## methylated silica glass (SiCOH) with three Si atoms per methyl group (simulation cell Si30C10O55H30), one triplet O2 molecule, transition-state structure in one cell's limiting constriction, whose centre lies 1.83 Å from the nearest atom of the undistorted network, shortest contact 2.46 Å from guest O to host H
r2SCAN+rVV10 results
remark: the glass is a bond-switching model; the search can miss sites where the gas takes an electron or reacts
harmonic vibrational frequency of the guest's highest mode with the glass atoms frozen: 1640 cm⁻¹
ω_harm of the guest (2nd highest mode, fixed host): 120 cm⁻¹
3rd largest harmonic wavenumber of the guest species with the host immobilized: 110 cm⁻¹
harmonic wavenumber ν̃ of the 4th highest guest mode in a rigid glass matrix: 60 cm⁻¹
harmonic wavenumber ν̃ of the 5th highest guest mode in a rigid glass matrix: 50 cm⁻¹